Computed values

crystal  space group  functional  result
hexagonal As7Cu9La2Mn3  P-6, hexagonal  r2SCAN meta-GGA  EFG Vzz (Mn) -1.40 ×10²¹ V/m²; quadrupole asymmetry parameter for manganese 0.27; Mn NQCC (absolute value) 11.1 MHz; highest-frequency Mn NQR line 3.30 MHz
monoclinic CH3KO4S  P2_1/c, monoclinic  r2SCAN+rVV10  EFG Vzz (K) 1.49 ×10²¹ V/m²; quadrupole asymmetry parameter for potassium 0.69; K NQCC (absolute value) 2.17 MHz; highest-frequency K NQR line 1.17 MHz; EFG Vzz (C) 5.07 ×10²¹ V/m²; quadrupole asymmetry parameter for carbon 0.07
Cr6GaSi  Pm-3  r2SCAN meta-GGA  EFG Vzz (Cr) 2.37 ×10²¹ V/m²; quadrupole asymmetry parameter for chromium 0.76; Cr NQCC (absolute value) 8.58 MHz; highest-frequency Cr NQR line 4.68 MHz; EFG Vzz (Ga) 0.19 ×10²¹ V/m²; quadrupole asymmetry parameter for gallium 0.00
Tl3Bi2SbSe6  C2/m  r2SCAN+rVV10  EFG Vzz (Bi) -0.32 ×10²¹ V/m²; quadrupole asymmetry parameter for bismuth 0.13; Bi NQCC (absolute value) 3.25 MHz; highest-frequency Bi NQR line 0.541 MHz; EFG Vzz (Sb) -0.37 ×10²¹ V/m²; quadrupole asymmetry parameter for antimony 0.75
Y3MgC3  Pmma  r2SCAN+rVV10  EFG Vzz (Mg) -2.70 ×10²¹ V/m²; quadrupole asymmetry parameter for magnesium 0.06; Mg NQCC (absolute value) 13.0 MHz; highest-frequency Mg NQR line 3.90 MHz
tetragonal Al8CeMn4  I4/mmm, tetragonal  r2SCAN meta-GGA  EFG Vzz (Mn) -3.24 ×10²¹ V/m²; quadrupole asymmetry parameter for manganese 0.74; Mn NQCC (absolute value) 25.8 MHz; highest-frequency Mn NQR line 7.13 MHz
trigonal Au2Ga2LaSc  P-3m1, trigonal  r2SCAN meta-GGA  EFG Vzz (La) -4.87 ×10²¹ V/m²; quadrupole asymmetry parameter for lanthanum 0.00; La NQCC (absolute value) 24.3 MHz; highest-frequency La NQR line 5.20 MHz; EFG Vzz (Sc) 1.57 ×10²¹ V/m²; quadrupole asymmetry parameter for scandium 0.00
KSr3Br7  Cmcm  r2SCAN+rVV10  EFG Vzz (K) 2.70 ×10²¹ V/m²; quadrupole asymmetry parameter for potassium 0.37; K NQCC (absolute value) 3.93 MHz; highest-frequency K NQR line 2.01 MHz
V2Mo8Al  C2/m  r2SCAN meta-GGA  EFG Vzz (V) -1.78 ×10²¹ V/m²; quadrupole asymmetry parameter for vanadium 0.49; V NQCC (absolute value) 2.23 MHz; highest-frequency V NQR line 0.467 MHz; EFG Vzz (Al) 0.10 ×10²¹ V/m²; quadrupole asymmetry parameter for aluminum 0.02
Pd6Pt2Bi  C2/m  r2SCAN meta-GGA  EFG Vzz (Bi) -8.73 ×10²¹ V/m²; quadrupole asymmetry parameter for bismuth 0.41; Bi NQCC (absolute value) 89.0 MHz; highest-frequency Bi NQR line 14.6 MHz
KAu2O4  I41/a  r2SCAN meta-GGA  EFG Vzz (K) 0.22 ×10²¹ V/m²; quadrupole asymmetry parameter for potassium 0.00; K NQCC (absolute value) 0.324 MHz; highest-frequency K NQR line 0.162 MHz; EFG Vzz (O) 11.1 ×10²¹ V/m²; quadrupole asymmetry parameter for oxygen 0.60
monoclinic BaIrSn  C2/m, monoclinic  r2SCAN meta-GGA  EFG Vzz (Ba) -8.67 ×10²¹ V/m²; quadrupole asymmetry parameter for barium 0.12; Ba NQCC (absolute value) 49.5 MHz; highest-frequency Ba NQR line 24.8 MHz; EFG Vzz (Sn) 19.7 ×10²¹ V/m²; quadrupole asymmetry parameter for tin 0.69
triclinic I3LiZn  P-1, triclinic  r2SCAN+rVV10  EFG Vzz (Li) -0.062 ×10²¹ V/m²; quadrupole asymmetry parameter for lithium 0.48; Li NQCC (absolute value) 0.060 MHz; highest-frequency Li NQR line 0.031 MHz; EFG Vzz (Zn) -3.83 ×10²¹ V/m²; quadrupole asymmetry parameter for zinc 0.54
Tl5BiS4  C2/m  r2SCAN+rVV10  EFG Vzz (Bi) 2.05 ×10²¹ V/m²; quadrupole asymmetry parameter for bismuth 0.12; Bi NQCC (absolute value) 20.9 MHz; highest-frequency Bi NQR line 3.48 MHz
Zr6P2N  C2/m  r2SCAN meta-GGA  EFG Vzz (P) -2.10 ×10²¹ V/m²; quadrupole asymmetry parameter for phosphorus 0.87; EFG Vzz (N) -1.30 ×10²¹ V/m²; quadrupole asymmetry parameter for nitrogen 0.95; N NQCC (absolute value) 0.641 MHz; highest-frequency N NQR line 0.634 MHz
rhombohedral Ba4In2Mg  R-3m, rhombohedral  r2SCAN meta-GGA  EFG Vzz (Mg) 0.02 ×10²¹ V/m²; EFG Vzz (In) 0.12 ×10²¹ V/m²; quadrupole asymmetry parameter for indium 0.00; In NQCC (absolute value) 2.28 MHz; highest-frequency In NQR line 0.380 MHz